Calculated properties

hexagonal palladium monogermanide (PdGe) [P63/mmc, hexagonal] was studied in rVV10, where its density of states within about 0.2 eV of the Fermi energy equals 0.561 states/eV per atom.

Within PBE, monoclinic Mo7Ag [C2/m, monoclinic] (+2% biaxial strain in the (001) plane) is found to have a density of states within about 0.2 eV of the Fermi energy of 0.694 states/eV per atom.

tetragonal SrZn2Ge2 [I4/mmm, tetragonal] (+2% uniaxial strain along [100], other dimensions held) was studied in r²SCAN, where its density of states within about 0.2 eV of the Fermi energy equals 0.178 states/eV per atom, its energy difference ΔE with respect to the unstrained lattice equals 2.645 meV/atom and its uniaxial stress (+ tensile, − compressive) equals 2.072 GPa.

A freestanding sheet of manganese disulphide (MnS2) was studied in PBE (remark: not the ground state), where its density of states within about 0.2 eV of the Fermi energy equals 0.226 states/eV per atom, its spin polarization around the Fermi energy equals -21.06 % and its largest local magnetic moment (spin contribution) equals 2.756 Bohr magnetons.

rhombohedral TaNbC2 [R-3m, rhombohedral] (on the lattice of TaMoC2) was studied in PBE, where its density of states within about 0.2 eV of the Fermi energy equals 0.319 states/eV per atom and its Fermi-surface average of v_F equals 7.757 10⁵ m/s.

Fe2Co2N [P4/mmm] (+0.8% biaxial strain in the (001) plane) was studied in r²SCAN, where its density of states within about 0.2 eV of the Fermi energy equals 0.682 states/eV per atom, its spin polarization around the Fermi energy equals -70.79 % and its largest local magnetic moment (spin contribution) equals 2.786 Bohr magnetons.

orthorhombic Ru3Pd2Ge2Si3 [Cmmm, orthorhombic] (at 3 GPa) was studied in WC (remark: doubtful), where its density of states within about 0.2 eV of the Fermi energy equals 0.313 states/eV per atom.

orthorhombic HfTi4CN4 [Imm2, orthorhombic] was studied in optB88-vdW, where its density of states within about 0.2 eV of the Fermi energy equals 0.368 states/eV per atom.

PbSi2CGe2 [P3m1] was studied in revPBE, where its density of states within about 0.2 eV of the Fermi energy equals 0.072 states/eV per atom.

orthorhombic CoIr2Si6 [Immm, orthorhombic] was studied in optB86b-vdW, where its density of states within about 0.2 eV of the Fermi energy equals 0.354 states/eV per atom.

Within r²SCAN, tetragonal chromium monoboride is found to have a density of states within about 0.2 eV of the Fermi energy of 0.480 states/eV per atom.

Within PBEsol, orthorhombic Pt3Zn3Sn2 [Pmm2, orthorhombic] (+2% uniaxial strain along [100]) is found to have a density of states within about 0.2 eV of the Fermi energy of 0.289 states/eV per atom, an energy difference ΔE with respect to the unstrained lattice of 0.988 meV/atom and a uniaxial stress (+ tensile, − compressive) of 1.141 GPa.